[r2SCAN meta-GGA] PdGe2 (Fm-3m), (100) surface, ending in half a plane of Pd over 2 Ge: vacuum work function = 4.86 eV
[r2SCAN meta-GGA] Sc5Si3 (P63/mcm), (10-10) surface, ending in Sc over Sc and Si: vacuum work function = 3.04 eV
[r2SCAN meta-GGA] HfRuSb (F-43m), (111) surface, ending in Sb over Ru: vacuum work function = 4.97 eV
[r2SCAN meta-GGA] IrMo2Rh(0 1 0) surface (No. 25), outermost layer MoIr, subsurface MoRh: vacuum work function = 4.88 eV
[r2SCAN meta-GGA] Ge2O12Y5(0 0 1) surface (No. 12), outermost layer 2 O, subsurface Y: vacuum work function = 5.88 eV
[r2SCAN meta-GGA] antiperovskite Fe3NRh(1 1 0) surface (No. 221), outermost layer 2 Fe, subsurface FeRhN: vacuum work function = 3.90 eV
[r2SCAN meta-GGA] Hf2PdSb3(0 0 1) surface (No. 115), outermost layer Sb, subsurface Hf: vacuum work function = 4.87 eV
[r2SCAN meta-GGA] LuCoC (P42/mmc), (001) surface, ending in Lu over CoC: vacuum work function = 3.44 eV
[r2SCAN meta-GGA] MoRu3(10-11) surface (No. 187), outermost layer Ru, subsurface Mo: vacuum work function = 4.64 eV
[r2SCAN meta-GGA] CaGe2Sr(0 1 0) surface (No. 26), outermost layer CaGe, subsurface SrGe: vacuum work function = 3.13 eV
[r2SCAN+rVV10] Ag2HgS2SnTe2(1 1 1) surface (No. 42), outermost layer half a plane of Te, subsurface Hg: vacuum work function = 5.24 eV
[r2SCAN+rVV10] Bi2SbTe3Y6(0 0 1) surface (No. 12), outermost layer half a plane of Y, subsurface Bi: vacuum work function = 3.44 eV
[r2SCAN meta-GGA] CrCuMnO4(0 0 1) surface (No. 74), outermost layer Cu, subsurface Mn2O4: vacuum work function = 4.43 eV
[r2SCAN meta-GGA] BaVN2 (Cmce), (041) surface, ending in Ba over half a plane of N and 2 N: vacuum work function = 1.94 eV
[r2SCAN meta-GGA] TbCoC2 (Amm2), (111) surface, ending in C over C and Tb: vacuum work function = 3.78 eV
[r2SCAN meta-GGA] CuGaRh2(1 0 0) surface (No. 225), outermost layer 2 Rh, subsurface CuGa: vacuum work function = 4.32 eV